compound & symmetry & case & theory & remark & volume [Å³/atom] \\
\hline
Ag$_{5}$Au & Pmmm & - & DFT (r2SCAN) & - & 17.3 \\
Au3BiS4 & I-42m & - & DFT (PBEsol) & doubtful: two programs disagree under PBEsol & 23.7 \\
MoRh$_{5}$ & P$\bar{6}$2m & - & DFT-LDA & - & 13.5 \\
MgScTiCSn & Pmmm & - & hybrid DFT (HSE06) & - & 16.7 \\
NaSr2RbCl6 & R3 & - & DFT (r2SCAN) & - & 32.2 \\
GaInNAs & Pmn2$_{1}$ & - & DFT (PBEsol) & - & 18.6 \\
SrPdPt2O6 & Cmmm & +3% biaxial strain in the (100) plane & DFT (r2SCAN) & - & 12.8 \\
Zr3VC4 & Cmmm & - & hybrid DFT (HSE06) & - & 11.8 \\
Te$_{4}$AsP$_{3}$Se$_{2}$ & Cm & - & optB86b-vdW & - & 24.9 \\
AgCd$_{2}$GaTe$_{4}$ & Pmn2$_{1}$ & - & DFT (PBEsol) & - & 32.0 \\
LiF$_{2}$H & P6$_{3}$/mmc & - & TM & - & 8.1 \\
Sr$_{2}$MgIn$_{3}$ & Cm & - & MACE-MPA-0 (machine-learned potential) & - & 30.3 \\